First-principles data

When YTh3C2As2 [R-3m] (spin-orbit: if heavy) is calculated with the Boltzmann equation for a metal (on r²SCAN's electron-phonon coupling, with PBEsol's spin-orbit correction), the phonon-limited resistivity at 300 K is 116.96 μΩ cm, the phonon-limited resistivity at 300 K along the best direction in r2SCAN, with any correction for spin-orbit coupling is 83.97 μΩ cm, the ratio of the highest to the lowest resistivity by direction in r2SCAN, with any correction for spin-orbit coupling is 6.50, the mean free path of electrons at 300 K is 3.3 nm, the Drude lifetime of the electrons at 300 K in r2SCAN, with any correction for spin-orbit coupling is 6.4 fs and the resistivity at 300 K of a square wire 8 nm wide in r2SCAN, with any correction for spin-orbit coupling is 108.6 μΩ cm.
When Nb3MoN4 [P-6m2] (spin-orbit: if heavy) is calculated with phonons alone in r²SCAN, at 300 K, the phonon-limited resistivity at 300 K is 24.18 μΩ cm and the mean free path of electrons at 300 K in r2SCAN, with any correction for spin-orbit coupling is 7.6 nm.
We ran phonons alone in r²SCAN, at 300 K on KCo2P2 [I4/mmm] (spin-orbit: if heavy) and found that its phonon-limited resistivity at 300 K is 17.72 μΩ cm and its mean free path of electrons at 300 K in r2SCAN, with any correction for spin-orbit coupling is 12.9 nm.
We ran phonons alone in r²SCAN, at 300 K on CaCu2Al [P63/mmc] (spin-orbit: if heavy) and found that its phonon-limited resistivity at 300 K is 6.65 μΩ cm and its mean free path of electrons at 300 K in r2SCAN, with any correction for spin-orbit coupling is 16.2 nm.
When Fe4Pd3Pt [P4/mmm] is calculated with phonons alone in PBEsol, with the spins held in order, at 300 K, the phonon-limited resistivity at 300 K is 3.22 μΩ cm and the phonon-limited mean free path of electrons at 300 K is 54.0 nm.
We ran the Boltzmann equation for a metal (on r²SCAN's electron-phonon coupling, with PBEsol's spin-orbit correction) on Hf4B2BiS [P-6m2] (spin-orbit: if heavy) and found that its phonon-limited resistivity at 300 K is 33.12 μΩ cm, its phonon-limited resistivity at 300 K along the best direction in r2SCAN, with any correction for spin-orbit coupling is 25.23 μΩ cm, its ratio of the highest to the lowest resistivity by direction in r2SCAN, with any correction for spin-orbit coupling is 3.51, its mean free path of electrons at 300 K in r2SCAN, with any correction for spin-orbit coupling is 7.1 nm, its Drude lifetime of the electrons at 300 K in r2SCAN, with any correction for spin-orbit coupling is 13.2 fs and its resistivity at 300 K of a square wire 8 nm wide in r2SCAN, with any correction for spin-orbit coupling is 39.7 μΩ cm.
When RhIrAs [F-43m] (spin-orbit: if heavy) is calculated with the Boltzmann equation for a metal (on r²SCAN's electron-phonon coupling, with PBEsol's spin-orbit correction), the phonon-limited resistivity at 300 K is 5.07 μΩ cm, the phonon-limited resistivity at 300 K along the best direction in r2SCAN, with any correction for spin-orbit coupling is 5.07 μΩ cm, the ratio of the highest to the lowest resistivity by direction in r2SCAN, with any correction for spin-orbit coupling is 1.00, the mean free path of electrons at 300 K in r2SCAN, with any correction for spin-orbit coupling is 20.6 nm, the Drude lifetime of the electrons at 300 K in r2SCAN, with any correction for spin-orbit coupling is 22.4 fs and the resistivity at 300 K of a square wire 8 nm wide in r2SCAN, with any correction for spin-orbit coupling is 17.6 μΩ cm.
When Zr2B2C [R-3m] (spin-orbit: if heavy) is calculated with phonons alone in r²SCAN, at 300 K, the phonon-limited resistivity at 300 K is 7.76 μΩ cm and the mean free path of electrons at 300 K in r2SCAN, with any correction for spin-orbit coupling is 35.8 nm.
When Fe5Co2Sn [R-3m] is calculated with phonons alone in PBEsol, with the spins held in order, at 300 K, the phonon-limited resistivity at 300 K is 7.64 μΩ cm and the phonon-limited mean free path of electrons at 300 K is 19.7 nm.
We ran the Boltzmann equation for a metal (on r²SCAN's electron-phonon coupling, with PBEsol's spin-orbit correction) on Zr4WGe3 [P-31m] (spin-orbit: if heavy) and found that its phonon-limited resistivity at 300 K is 151.57 μΩ cm, its phonon-limited resistivity at 300 K along the best direction in r2SCAN, with any correction for spin-orbit coupling is 103.27 μΩ cm, its ratio of the highest to the lowest resistivity by direction in r2SCAN, with any correction for spin-orbit coupling is 1.92, its mean free path of electrons at 300 K is 2.8 nm, its Drude lifetime of the electrons at 300 K in r2SCAN, with any correction for spin-orbit coupling is 9.3 fs and its resistivity at 300 K of a square wire 8 nm wide in r2SCAN, with any correction for spin-orbit coupling is 132.2 μΩ cm.
When NiZnAs [F-43m] (spin-orbit: if heavy) is calculated with phonons alone in r²SCAN, at 300 K, the phonon-limited resistivity at 300 K is 19.00 μΩ cm and the mean free path of electrons at 300 K in r2SCAN, with any correction for spin-orbit coupling is 5.4 nm.
We ran phonons alone in PBEsol, with the spins held in order, at 300 K on NbMnFeCo [F-43m] and found that its phonon-limited resistivity at 300 K is 15.32 μΩ cm and its phonon-limited mean free path of electrons at 300 K is 11.6 nm.